Calculated properties

When an In atom (with a share of the trapped electrons; neighbours O at 2.14, 2.20, 2.30 and 2.36 Å; nearest metal In at 2.93 Å; 2.85 Å from the defect) at interstitial H (charge -1; as a hydroxyl; nearest metals Ga at 2.5 Å, In at 2.7 Å, In at 2.9 Å, In at 2.9 Å and Zn at 3.0 Å) in non-crystalline InGaZnO4 is calculated with HSE06 on r2SCAN geometries (remark: such values missed their lab check, which had only other elements; a learned potential made the glass; it may ionize in a larger cell; metals trap two of the electrons, and in HSE06 such forms are almost never as stable as charge +1; includes a lasting rearrangement of the glass), the quadrupole coupling C_Q of ¹¹⁵In is 166 MHz and the field-gradient asymmetry η is 0.62. When the gas-phase reaction Fe(dmamp)2 → Fe(dmamp) + dmamp (dmamp: 1-dimethylamino-2-methyl-2-propoxo) is calculated with PBE0-D3(BJ) (remark: not checked against measurements; the functionals disagree widely; a ground state's spin is unsure), the bond dissociation enthalpy at 298 K is 434.0 kJ/mol and the reaction entropy at 298 K and 1 bar is 224 J/(mol K).